Compound  Symmetry  System  lab value  Method  Static k value
Mg$_{4}$Cd$_{2}$Te$_{3}$S$_{3}$  P1, triclinic  -  -  DFT (r2SCAN)  8.0
Cu2CaSiS3Se  Cm  -  -  DFT (r2SCAN)  10.5
polar orthorhombic ZrO$_{2}$  -  ε$_{biax}$ = +0.5% in the (010) plane  unstrained ZrO2 (phase not stated): static permittivity = 25 (approximate value)  DFT (PBEsol)  26.7
Na$_{2}$CdSTe  Cm, monoclinic  -  -  DFT (r2SCAN)  11.0
AlNbO$_{4}$  F$\bar{4}$3m, cubic  under 8 GPa pressure  AlNbO4 (C2/m) at ambient pressure: static permittivity = 12 (ceramic, at microwave frequency)  DFT (LDA)  3.9
MgIn2Se2Te2  P1  -  -  DFT (r2SCAN)  9.7
ordered Al$_{2}$Ge$_{0.5}$Sn$_{0.5}$O$_{5}$  Amm2, orthorhombic  -  -  DFT (PBEsol)  12.8
BaTiO$_{3}$  R$\bar{3}$, rhombohedral  at the lattice parameters of BaZrO$_{3}$  unstrained BaTiO3 (P4mm): static permittivity = 1700 (ceramic, 298 K)  DFT (r2SCAN)  32.2
KAlSiO$_{4}$  I$\bar{4}$, tetragonal  ε$_{biax}$ = +1.2% in the (110) plane  -  DFT (r2SCAN)  5.6
Ga$_{2}$Se$_{3}$  I4$_{1}$md, tetragonal  (001)-plane biaxial strain: +2.4%, cell clamped out of plane  -  DFT (r2SCAN)  8.0
KRbMgZn2Se4  Cm  -  -  DFT (PBEsol)  14.5
Li$_{3}$Y$_{2}$ScS$_{3}$Te$_{3}$  P31m, trigonal  -  -  DFT (r2SCAN)  12.5